Simulation summary

Q: What does r2SCAN meta-GGA give for the strontium iron arsenide (001) surface [I4/mmm, no. 139] (terminated by a half layer of Sr, with As beneath)?
A: The outer atoms move out from slab middle (Sr) is -0.54 Å.

Task: estimate the r2SCAN meta-GGA result for the La6Si7Br3 (001) surface [Pmmn, no. 59] (Br-terminated, with 2 Br, 2 La and Si beneath).
Answer: outer atoms move out from slab middle (Br) -0.13 Å

Task: estimate the r2SCAN meta-GGA result for the (011) surface of Ca2Pd2Ag [Immm] (ending in Ca over Pd).
Answer: outer atoms move out from slab middle (Ca) 0.01 Å

Task: estimate the r2SCAN meta-GGA result for the wurtz-stannite AgCd2GaS4 (010) surface (S-terminated, with Ag beneath).
Answer: outer atoms move out from slab middle (S) 0.25 Å

Q: What does r2SCAN meta-GGA give for the holmium digallide (10-11) surface [P6/mmm, no. 191] (Ga-terminated, with Ho beneath)?
A: The outer atoms move out from slab middle (Ga) is -0.08 Å.

Task: estimate the r2SCAN+U result for the NH4NaMnP2O7·3H2O (010) surface [Cc, no. 9] (H-terminated, with 2 H beneath).
Answer: outer atoms move out from slab middle (H) 0.30 Å

Task: estimate the r2SCAN+U result for the YCrTeO6 (0001) surface [P-31c, no. 163] (terminated by a half layer of Y, with 3 O beneath).
Answer: outer atoms move out from slab middle (Y) -1.31 Å

Task: estimate the r2SCAN meta-GGA result for the MnPt3O6 (100) surface [Cmmm, no. 65] (terminated by a half layer of Pt, with 2 O beneath).
Answer: outer atoms move out from slab middle (Pt) -0.43 Å

Q: What does r2SCAN+rVV10 give for the SiSeS (010) surface [Ima2, no. 46] (Se-terminated, with S beneath)?
A: The outer atoms move out from slab middle (Se) is 0.00 Å.

Task: estimate the r2SCAN meta-GGA result for the Sm3MnAlS7 (10-10) surface [P63, no. 173] (terminated by a half layer of Mn, with 2 S beneath).
Answer: outer atoms move out from slab middle (Mn) -0.37 Å

Task: estimate the r2SCAN meta-GGA result for the YPd5Al2 (101) surface [I4/mmm, no. 139] (terminated by a half layer of Pd, with Pd and Al beneath).
Answer: outer atoms move out from slab middle (Pd) -0.18 Å

Task: estimate the r2SCAN+rVV10 result for the In3AsP2 (010) surface [Cc, no. 9] (In2AsP-terminated, with In2P2 beneath).
Answer: outer atoms move out from slab middle (In) -0.45 Å, outer atoms move out from slab middle (As) 0.29 Å and outer atoms move out from slab middle (P) 0.21 Å

Task: estimate the r2SCAN meta-GGA result for the Ba2H3I (0001) surface [P-3m1, no. 164] (terminated by a half layer of I, with Ba beneath).
Answer: outer atoms move out from slab middle (I) -0.16 Å

Q: What does r2SCAN meta-GGA give for the (001) surface of MnB [Cmcm] (ending in MnB over MnB)?
A: The outer atoms move out from slab middle (Mn) is 0.03 Å and the outer atoms move out from slab middle (B) is -0.07 Å.

Task: estimate the r2SCAN+rVV10 result for the C6H2Cl4InN2S4 (110) surface [Cmcm, no. 63] (terminated by Cl (out of N2H2Cl), with 2 Cl (out of S2Cl2), In, 2 S (out of S2Cl2), N2H2 (out of N2H2Cl) and C4Cl beneath).
Answer: outer atoms move out from slab middle (Cl) -0.09 Å

Task: estimate the r2SCAN meta-GGA result for the LaRh2Si2 (101) surface [I4/mmm, no. 139] (terminated by a half layer of La, with Rh beneath).
Answer: outer atoms move out from slab middle (La) -0.13 Å

Q: What does r2SCAN+rVV10 give for the (010) surface of Al2Si2O5(OH)4 [Cc] (ending in SiO (out of AlSiO2H) over O, O, H, AlOH (out of AlSiO2H) and SiO2)?
A: The outer atoms move out from slab middle (Si) is -0.75 Å and the outer atoms move out from slab middle (O) is -0.17 Å.

Q: What does r2SCAN meta-GGA give for the Ba2Ru7O18 (010) surface [P-1, no. 2] (terminated by a half layer of RuO2, with O beneath)?
A: The outer atoms move out from slab middle (Ru) is -0.13 Å.

Q: What does r2SCAN+U give for the hexagonal delafossite silver iron oxide (11-20) surface (AgFeO2-terminated, with AgFeO2 beneath)?
A: The outer atoms move out from slab middle (Ag) is -0.06 Å, the outer atoms move out from slab middle (Fe) is -0.21 Å and the outer atoms move out from slab middle (O) is 0.00 Å.

Task: estimate the r2SCAN meta-GGA result for the SrMnAsF (101) surface [P4/nmm, no. 129] (Sr-terminated, with MnF beneath).
Answer: outer atoms move out from slab middle (Sr) -0.27 Å

Q: What does r2SCAN+U give for the pyrochlore Mn2In2O7 (110) surface (terminated by a half layer of MnIn, with 2 O beneath)?
A: The outer atoms move out from slab middle (Mn) is -0.43 Å and the outer atoms move out from slab middle (In) is -0.18 Å.

Q: What does r2SCAN+U give for the (101) surface of Rb2CrF5 [Pnma] (ending in Rb over 2 F)?
A: The outer atoms move out from slab middle (Rb) is -0.21 Å.

Task: estimate the r2SCAN+rVV10 result for the Ge2As2Te5 (0001) surface [P-3m1, no. 164] (Te-terminated, with As beneath).
Answer: outer atoms move out from slab middle (Te) 0.00 Å

Q: What does r2SCAN meta-GGA give for the (131) surface of Ti3C2O [C2/m] (ending in Ti3C2O over Ti3C2O)?
A: The outer atoms move out from slab middle (O) is 0.00 Å and the outer atoms move out from slab middle (C) is 0.04 Å.